transition-state theory on ωB97M-V//r²SCAN+rVV10 gives RuO4 adsorbed on α-cristobalite SiO2(101) with 4.9 single silanols per nm² (1.63 nm² cell) (remark: not checked against measurements) an Arrhenius desorption activation energy of the intact molecule at 250 °C of 0.31 eV, a common logarithm of k_des in s⁻¹ for the molecularly adsorbed species leaving intact at 150 °C of 11.5, a common logarithm of k_des in s⁻¹ for the molecularly adsorbed species leaving intact at 250 °C of 12.2, a common logarithm of k_des in s⁻¹ for the molecularly adsorbed species leaving intact at 350 °C of 12.6 and a common logarithm of k_des in s⁻¹ for the molecularly adsorbed species leaving intact at 450 °C of 13.0.
r²SCAN with semicore states gives an O atom (bonded to 2 In and 2 Zn at 1.97 to 2.24 Å) in amorphous In-Ga-Zn-O (In:Ga:Zn = 5:1:6) (pristine structure from quench run 3) (remark: such values missed their lab check; a learned potential made the glass; the sign means little, as η is near 1) an oxygen-17 quadrupolar coupling C_Q of -2.12 MHz.
harmonic transition-state theory on optB88-vdW//rev-vdW-DF2 predicts that the reaction NH3* + I* → NH2* + HI* on Al-terminated γ-TiAl(110) (remark: the same calculation in rev-vdW-DF2 missed its lab check on barriers; only an estimate, as no saddle converged) has a log10 of the site-normalized backward rate constant in s⁻¹ at unit coverages, 300 °C of 8.5.
r²SCAN+rVV10 predicts that 3.12 cat.% La + 3.12 cat.% Sc co-doped tetragonal Hf0.5Zr0.5O2 (P42/nmc) with compensating O vacancies on 1.56% of O sites (0 GPa, Hf15Zr15LaScO63 quasirandom supercell, single configuration) (remark: the tetragonal cell is distorted, and is tetragonal only on average) has a Bader charge of La (average) of 2.15 e, a Bader charge of Hf (average) of 2.73 e, a Bader charge of Zr (average) of 2.69 e, a Bader charge of Sc (average) of 2.13 e and a Bader charge of O (average) of -1.36 e.
binary-encounter-Bethe (BEB) theory on Hartree-Fock orbitals with an ωB97M-V threshold gives gaseous MgMe(NH2) (name: amido(methyl)magnesium) (remark: not checked against measurements) an electron-impact ionisation rate coefficient for Maxwellian electrons at kT = 2 eV of 4.3e-16 m³/s, an electron-impact ionisation rate coefficient for Maxwellian electrons at kT = 3 eV of 2.9e-15 m³/s, an electron-impact ionisation rate coefficient for Maxwellian electrons at kT = 5 eV of 1.6e-14 m³/s and an electron-impact ionisation rate coefficient for Maxwellian electrons at kT = 10 eV of 7.2e-14 m³/s.
harmonic transition-state theory on rev-vdW-DF2 predicts that SiICH2CHCH2(ads) → CH2CHCH2(ads) + SiI(ads) on δ-Ni2Si(100) with Ni termination, axes b < a < c (remark: this method missed its lab check on barriers; a bond is so stretched that an adsorbate may be little more than its pieces; the saddle has no imaginary mode on a rigid slab; an earlier saddle may be higher) has a log10 of the site-normalized backward rate constant in s⁻¹ at unit coverages, 300 °C of 6.9.
r2SCAN meta-GGA predicts that an O atom (neighbours Ga at 1.89 Å (which has 4 O), In at 2.14 Å (5 O), In at 2.24 Å (5 O), In at 2.32 Å (5 O); 2.71 Å from the defect) at interstitial H (charge -1; as H on metal; nearest metals Ga at 1.7 Å, Zn at 2.0 Å, Zn at 2.4 Å, Zn at 2.8 Å and Zn at 3.2 Å) in amorphous In-Ga-Zn-O (In:Ga:Zn = 2:1:3) (remark: such values missed their lab check; a learned potential made the glass; usually not the lowest form at this charge; the sign means little, as η is near 1) has an oxygen-17 quadrupolar coupling C_Q of 1.83 MHz and an asymmetry parameter η of the electric field gradient tensor of 1.
r2SCAN meta-GGA gives tungsten (Im-3m) (constant hydrostatic P = 8 GPa, tension ∥ [100], other σ_ij relaxed, σ and ε referenced to the state under P alone) a true stress σ at a tensile strain of 15% of 34.6 GPa and a true stress σ at a tensile strain of 17.5% of 33.9 GPa.
HISS gives an O vacancy capturing one H in amorphous In-Ga-O (In:Ga = 1:1) (mean value over the sites) (remark: a learned potential made the glass; not checked against measurements; in r2SCAN it would probably ionise first at some sites) a lowest single-hop barrier from metal-bound H to hydroxyl, charge state +1 of 1.39 eV and a minimum single-hop migration barrier of H among metal sites, q = +1 of 1.71 eV.
LAK on r²SCAN geometries predicts that an O atom (bonded to 1 In and 3 Zn; 2.85 Å from the defect) at an O vacancy holding one H (charge +1; as H on metal; the missing O was bonded to 2 Ga and 1 Zn; nearest metals Ga at 1.7 Å, Ga at 1.9 Å, Zn at 2.0 Å, In at 3.2 Å and Zn at 3.4 Å) in amorphous In-Ga-Zn oxide (In:Ga:Zn = 1:1:2) (remark: such values missed their lab check; a learned potential made the glass; the sign means little, as η is near 1) has an oxygen-17 quadrupolar coupling C_Q of -1.87 MHz.
optB88-vdW//PBE0-D3(BJ) gives the gas-phase reaction SiH3N(C(CH3)(NCH3))(CH3) → SiHN(C(CH3)(NCH3))(CH3) + H2 (remark: not checked against measurements) an enthalpy of reaction at 298 K of 97.3 kJ/mol.
r2SCAN meta-GGA predicts that F at an interstitial site (F_i) in baddeleyite-type hafnium oxide (total magnetic moment 1 μB for q = 0 and 0 μB for q = -1, metastable configuration at q = -1) has a configuration-coordinate difference ΔQ between the q = 0 and q = -1 equilibrium geometries of 3.91 amu^½ Å and a maximum atomic displacement between charge states 0 and -1 of 0.32 angstrom.
r²SCAN+rVV10//rev-vdW-DF2 gives the reaction SiFI3* → SiI3* + F* on Si-terminated CoSi2(111) (remark: the same calculation in rev-vdW-DF2 missed its lab check; a lower path, on which other bonds change too, may exist; only an estimate, as no saddle converged; further bonds break past the saddle) an activation barrier relative to the adsorbed reactant of 1.32 eV and an apparent activation barrier, referenced to the gas-phase reactant of 0.66 eV.
r²SCAN + Kubo-Greenwood on PBEsol geometries predicts that Ti lattice sites left vacant at random in titanium disilicide (Cmcm) (concentration 36% on the titanium sublattice, 12.1 per 100 sites overall, frozen ions, orientationally averaged) (remark: not checked against measurements; a cell changed shape, which a film might not allow) has an electrical resistivity in the T → 0 limit of 155 micro-ohm cm and a specific residual resistivity of the defects ρ_0/c of 13 μΩ cm per % of sites.
ωB97M-V//r²SCAN+rVV10 gives the etch reaction 1/2 In2O3(s) + 3 HCl(g) + CO(g) → InCl3(CO)(g) + 1.5 H2O(g) of bulk solid In2O3 (Ia-3) (remark: only r2SCAN+rVV10 has a lab check's verdict; the last uptake includes an O atom's return to its site) a ΔE_rxn per atom removed (overall reaction) of -0.49 eV.
DD-RSH-CAM predicts that C on O's site in alpha-Al2O3 (R-3c) has a distance between C and its nearest neighbor O in the +4 charge state of 1.30 angstrom, a C off-site displacement, q = +4 of 1.42 angstrom, a distance between C and its nearest neighbor Al in the 0 charge state of 1.94 angstrom, a C off-site displacement, q = 0 of 0.11 angstrom, a distance between C and its nearest neighbor Al in the -1 charge state of 1.89 angstrom and a C off-site displacement, q = -1 of 0.03 angstrom.
optB88-vdW//rev-vdW-DF2 gives the reaction Al(CH3)3* → Al(CH3)2* + CH3* on Al-terminated RuAl(100) precovered with 6.5 CH3 per nm² (1.07 nm² cell) (remark: the same calculation in rev-vdW-DF2 missed its lab check on clean surfaces' barriers; the layer rearranges into a higher form than its reference, and a lower one may exist; only an estimate, as no saddle converged) an activation barrier relative to the adsorbed reactant of 1.32 eV and an apparent activation barrier, referenced to the gas-phase reactant of 0.73 eV.
r²SCAN+rVV10 on r²SCAN geometries predicts that Li interstitial in a-InGaZnO4 (E_F = E_CBM − E_g/2) (remark: not checked against measurements; a learned potential made the glass) has a charge state with the lowest formation energy of 1 e.
DFT (PBEsol) gives vanadium (Im-3m) (geometry optimized at the r²SCAN level) a Fermi velocity averaged over the Fermi surface of 4.74 ×10⁵ m/s.
r²SCAN+rVV10 gives Si(nPr)(OMe)3 adsorbed on bare β-Mo2N(001) (intact molecule, surface coverage 0.69 nm^-2) (remark: the surface is metastable, as it has a lower form) an energy cost of deforming the surface to its adsorbed geometry of 0.33 eV, an E_def(adsorbate) of 3.76 eV, an interaction term of the adsorption energy, with adsorbate and surface in their deformed geometries of -6.60 eV and a non-local dispersion part of the adsorption energy of -1.00 eV.
ωB97M-V//r²SCAN+rVV10 gives the reaction SiH4(g) + Cl* → H* + SiH3Cl(g) (exchange with a surface group; the two bonds swap partners) at a surface Sn atom next to Ge on Cl-terminated Ge(001)-(2×1) (periodic surface cell, 2.56 nm²) (remark: not checked against measurements) a reactant adsorption energy (negative if bound) of -0.25 eV, a reaction energy with both reactants and products at infinite separation of -0.14 eV, a product-complex energy relative to the separated reactants (products adsorbed, not yet desorbed) of -0.38 eV and an energy cost of desorbing the gaseous product from the surface of 0.24 eV.
r²SCAN with semicore states gives a Zn atom (bonded to 4 O at 1.90 to 2.05 Å) in amorphous In-Ga-Zn oxide (In:Ga:Zn = 2:1:1) (defect-free, quenched sample 2) (remark: such values missed their lab check; a learned potential made the glass; the sign means little, as η is near 1) an electric quadrupole interaction constant C_Q(⁶⁷Zn) of -17.0 MHz.
r²SCAN+rVV10 gives Cu lattice-matched in-plane to an Au(100) substrate (remark: this method missed its lab check on wetting) a per-atom energy of deposited monolayer 1 relative to the unstrained bulk metal (negative if the film wets the substrate) of 0.33 eV, a differential formation energy per atom of monolayer 2 (reference: unstrained bulk metal) of 0.07 eV, a differential formation energy per atom of monolayer 3 (reference: unstrained bulk metal) of 0.05 eV, an areal energy cost of depositing the first monolayer from the bulk metal (negative if favorable) of 0.62 J m-2, a per-atom atomization energy of the first adsorbed monolayer, to free atoms and the bare substrate of 3.81 eV and an overlayer-to-subsurface energy difference per atom, E_sub − E_surf, for the first ML capped by one substrate layer of -0.53 eV.
DFT (PBEsol) predicts that the band of the Ge-H stretch of GeH bonded to three Ge (one mode per cell) at the reacting site after the step O-H* + MoO2Cl2 → O-MoO2Cl* + HCl on OH/H-terminated Ge(100)-(2×1) (one of each per dimer, all OH on the same side of the dimer row) (supercell cross-section 1.3 nm²) (remark: the product may have lower forms) has an ω_harm of 2011 1/cm.
r²SCAN+rVV10 predicts that chlorotrimethylsilane on the clean Rh(111) surface (coverage 1.01 per nm², reacted: split into SiC2H6 (on Rh), CH3 (on Rh) and Cl (on Rh), 1 Si-C and 1 Si-Cl bonds opened) (remark: this method missed its lab check; other products may be lower) has a reactive adsorption energy relative to the gas-phase molecule (negative = exothermic) of -2.03 eV.
HSE06 ΔSCF predicts that an O atom (bonded to 3 Hf at 2.01 to 2.18 Å; 3.7 Å from the defect's centre; 3.1 Å into the amorphous HfO2 from the interface) at an O vacancy (charge +1; spin moment 1 μB; 0.9 Å into the amorphous HfO2 from the interface) in a stack of HfO2 on Si(001) (remark: atoms' shifts narrowly missed their lab check; one small model of the interface; the mean of any spin-split line) has a ΔBE (O 1s, same atom, with defect minus without) of 0.36 eV.
PBEsol ΔSCF on r²SCAN+rVV10 geometries gives a Hf atom (in C6H18HfN3; bonded to 3 N, and to 2 O of the surface) of the adsorbed product of the step O-H* + Hf(NMe2)4 → O-Hf(NMe2)3* + HNMe2 on hydroxylated (0001) slab of wurtzite ZnO (bridging OH: 5.6 nm⁻²) (adsorbed at an areal density of 0.92/nm²) (remark: not checked against measurements; the slab has an unscreened polarization field; the product may have lower forms; less sure for a transition metal in a compound) a Hf 4f7/2 binding energy shift relative to Hf bonded to 4 N in gas-phase Hf(NMe2)4 of -1.62 eV.
HSE06 hybrid DFT predicts that W_Hf near the a-HfO2/a-InGa3Zn2O8 interface (z = 0.6 Å into a-HfO2 (z = 0 at interface 2), bonding neighbors: 6 O) (remark: one site in one model) has a total spin magnetic moment (q = +1) of 1 Bohr magnetons, a shortest bond length of the W atom, to O, charge state +1 of 1.818 angstrom, a net atomic charge on the W atom from IAO population analysis, charge state +1 of 1.82 e and a largest atomic Hirshfeld spin population, on W, charge state +1 of 0.76 Bohr magnetons.
RPBE on rescaled rev-vdW-DF2 geometries predicts that Mo in place of one Sc atom 2.6 Å below the Sc-terminated ScSi(010) surface (axes c < a < b) (remark: the same calculation in rev-vdW-DF2 missed its lab check on pure metals; run without spin, though it may be magnetic; reference state: run without spin, though it may be magnetic) has a ΔE_seg (this site minus the equivalent site at 4.8 Å depth) of 0.16 eV.
RPBE//rev-vdW-DF2 predicts that the step in which adsorbed AlH(CH3)2 and adsorbed ScCl3 react to give adsorbed AlH(CH3)2Cl and adsorbed ScCl2 on Al/Sc-terminated Al3Sc(111) (remark: this method puts whole depositions too far uphill) has an energy of reaction with all species adsorbed separately of 0.68 eV.
optB88-vdW//rev-vdW-DF2 predicts that AlCl2I on Al/Ni-terminated NiAl(110) (remark: the same calculation in rev-vdW-DF2 missed its lab check on binding energies; a pose with a barely broken bond is lower; some starts fell apart, so it may be short-lived) has a harmonic Gibbs free energy of adsorption at 10 Pa and 200 °C of -0.53 eV, a harmonic Gibbs free energy of adsorption at 10 Pa and 300 °C of -0.28 eV and a harmonic Gibbs free energy of adsorption at 10 Pa and 400 °C of -0.02 eV.
r2SCAN meta-GGA predicts that Rh_Ti at the (0001) I2 stacking fault in titanium (P63/mmc) (remark: this method probably overstates the magnetism) has a magnetic moment of Rh at the site nearest the fault plane of 0.01 Bohr magnetons.